Ir_4 cluster on the clean m-ZrO2(-111) surface, most stable three-dimensional or standing geometry
functional: r2SCAN+rVV10
shortest intracluster Ir–Ir distance: 2.39 Å
shortest bond length to surface O: 2.10 Å
Bader charge transfer from the cluster to the support (positive when the cluster loses electrons): -0.02 e
cluster net spin magnetic moment from Hirshfeld analysis: 1.7 μ_B
cluster–support adhesion energy, E_adh (gas-phase cluster fixed in the adsorbed geometry as reference, positive for binding): 8.01 eV